Task: estimate the r2SCAN result for a free-standing 0.8 nm thick (100) film of CuAl2 (I4/mcm) (8 atomic layers, both faces Al-terminated and cut 1.09 Å above the next Al layer, with 3.5 O atoms/nm² adsorbed in an ordered layer on the top face, 300 K, current along [001], by projection on atomic spheres) (remark: partly reconstructed from the ideal cut).
Answer: share of the ballistic conductance (on the adsorbed O) 2.9 %, share of the ballistic conductance (layer 1 from the top, Al) 7.5 %, share of the ballistic conductance (layer 2 from the top, Al) 9.6 %, share of the ballistic conductance (layer 3 from the top, Cu) 21.9 %, share of the ballistic conductance (layer 4 from the top, Al) 9.5 % and share of the ballistic conductance (layer 5 from the top, Al) 8.8 %

Q: What does r2SCAN+rVV10 give for the reaction In-O-H* + GaMe3 → In-O-GaMe2* + CH4 (next cycle's ligand exchange; following O-H* + InMe3 → O-InMe2* + CH4 and then O-InMe2* + H2O → O-InMe(OH)* + CH4 and then O-InMe(OH)* + H2O → O-In(OH)2* + CH4; the grafted In is bonded to one O and one OH of the surface) on (101) surface of α-cristobalite SiO₂ with 4.9 Q³ silanols per nm² (1.63 nm² cell) (remark: this method missed its lab check on barriers; a barrierless path may exist; a higher saddle may lie on the way; the saddle covers only a later part of the step; the saddle covers only part of the step; the starting surface has a lower form)?
A: The reverse barrier (from the adsorbed products) is 1.09 eV.

Q: What does PBEsol ΔSCF on r2SCAN+rVV10 geometries give for a Si atom (bonded to 3 Cl and Si) of intact adsorbed Si2Cl6 on amorphous HfO2 with 6.7 OH per nm² (coverage 0.84 per nm²) (remark: its lab check passed, but had no case like this; one small patch, and a learned potential made the glass; at best metastable, as a reacted form is lower)?
A: The core-level Si 2p3/2 binding energy (from the vacuum level of the adsorbate-free surface, calibrated to one measured line) is 106.36 eV.

Task: estimate the r2SCAN+rVV10 result for one HF molecule in amorphous silicon nitride with excess silicon and 13 at.% incorporated H (SiN:H, simulated as Si₅₂N₅₆H₁₆) (at one cell's lowest site, centred 2.29 Å from the nearest atom of the undisturbed glass, closest contact H to N 1.62 Å) (remark: not checked against measurements; the glass is a bond-switching model; for the intact gas, which may also react with the glass).
Answer: solution energy (from the free gas, negative if bound) -0.80 eV and zero-point correction to the solution energy 0.06 eV

Task: estimate the r2SCAN result for a free-standing (10-10) nanofilm (thickness 1.8 nm) of Ni₂Al₃ (No. 164) (16 atomic layers, both faces Al-terminated, 300 K, current along [0001]) (remark: not checked against measurements).
Answer: ballistic conductance per width 7.81 G₀/nm, ballistic conductance per cross-sectional area 0.336 ×10¹⁵ S/m², ratio to the bulk's ballistic conductance per area 0.786 and ratio to the bulk's conductivity (at the same constant relaxation time) 0.638

Q: What does a mean-field microkinetic model on rev-vdW-DF2 (worse than guessing on published processes) give for thermal-mode ALD Pt on Pt(111) (precursor: PtF₆, co-reactant: NH₃) (doses: 10 Pa for 2 s then 100 Pa for 10 s, with 5 s purges) (remark: this model missed its lab check; saturation is unsure, as dense layers rebuild the surface; no growth of Pt; that may be false, as this functional puts deposition too far uphill)?
A: The net Pt growth per cycle (200 °C) is 0.00 atoms/nm² and the net Pt growth per cycle (300 °C) is 0.00 atoms/nm².

Q: What does LAK on r2SCAN geometries give for an In atom (bonded to 4 O and 1 H; to 5 O without the defect; 2.13 Å from the defect) at an O vacancy holding one H (charge +1; as H on metal; the missing O was bonded to 3 In; nearest metals In at 2.0 Å, In at 2.1 Å, In at 2.4 Å, Ga at 3.1 Å and Zn at 3.3 Å) in amorphous In-Ga-Zn-O (In:Ga:Zn = 2:3:1) (remark: such values missed their lab check, which had only other elements; a learned potential made the glass)?
A: The quadrupole coupling C_Q of ¹¹⁵In is 107 MHz.

Q: What does ωB97M-V//ωB97X-D3(BJ) give for gaseous YCl(NHtBu) (name: (tert-butylamido)chloroyttrium) (remark: not checked against measurements)?
A: The adiabatic ionization energy (the cation is rearranged) is 5.48 eV.

Q: What does HSE06 ΔSCF on r2SCAN geometries give for Pb on Zn's site in zinc-blende ZnS (F-43m) (charge 0, atom: S with 3 Zn at 2.31 Å and 1 Pb at 2.74 Å, 2.7 Å from the defect) (remark: such values missed their lab check, which had only other elements)?
A: The core-level S 2p binding-energy shift (relative to the perfect crystal) is -0.51 eV.

Q: What does r2SCAN give for an As dangling bond (backed by three Ga) with added Cl near the interface of HfO2 on GaAs(110) (1.1 Å into the GaAs from interface 2, the lower (110) face of GaAs against HfO2) (remark: one site in one model; one charge is only metastable; a lower structure may be missing; the passivant also bonds to other atoms; the passivant doesn't stay bonded at the defect; the defect moves or rebonds away from this site; a nearby site is lower; a lower state of another sort isn't counted; its depth differs with its charge; the same calculation in HSE06 missed its lab check)?
A: The transition level above valence band of GaAs (0/-1) is -0.54 eV.

Task: estimate the PBEsol on HSE06 geometries result for interstitial O (charge 0; 0.3 Å into the amorphous HfO2 from the interface; nearest its centre are O at 0.0 Å, O at 1.4 Å and Si at 1.7 Å) in a stack of amorphous HfO₂ on an amorphous SiO₂ substrate (remark: atoms' shifts narrowly missed their lab check; one small model of the interface; a lower structure may be missing).
Answer: initial-state O 1s binding-energy shift caused by the defect (one atom 3.0 Å from the defect's centre) 0.04 eV, initial-state Hf 4f binding-energy shift caused by the defect (one atom 3.1 Å from the defect's centre) -0.30 eV, initial-state O 1s binding-energy shift caused by the defect (one atom 3.2 Å from the defect's centre, the lower in value of 2 sorts there) -0.34 eV, initial-state O 1s binding-energy shift caused by the defect (mean over 2 atoms 3.2 Å from the defect's centre, the higher in value of 2 sorts there) -0.02 eV, initial-state O 1s binding-energy shift caused by the defect (one atom 3.3 Å from the defect's centre, the lower in value of 2 sorts there) -0.11 eV and initial-state O 1s binding-energy shift caused by the defect (one atom 3.3 Å from the defect's centre, the higher in value of 2 sorts there) -0.02 eV

Task: estimate the HSE06 result for carbon replacing oxygen adjacent to strontium replacing zirconium in monoclinic ZrO₂ (in its lowest form at each charge) (remark: not checked against measurements).
Answer: relaxation volume (charge +2, Fermi level at the valence band top) 14.4 Å³, relaxation volume (charge +2, Fermi level at the conduction band bottom) 13.3 Å³, slope of the formation energy with tensile biaxial strain in the (001) plane (charge +2, Fermi level at the valence band top) -155 meV/% and slope of the formation energy with tensile strain under uniaxial stress along [100] (charge +2, Fermi level at the valence band top) -15 meV/%